compound, space group, functional, formation energy per atom [eV atom⁻¹]
orthorhombic GeSn2SiO8, Imm2, PBE, -1.79
monoclinic InGa3As2Sb2, Cm, PBEsol, -0.17